Simulation summary

Calculations on the cyclo-CH2CH2CH2CHCHCH adsorption structure on Ir(111) with rev-vdW-DF2 yield a smallest bond length between C of the adsorbate and Ir of the surface of 2.16 Å and a longest intra-adsorbate C-C bond length of 1.52 Å.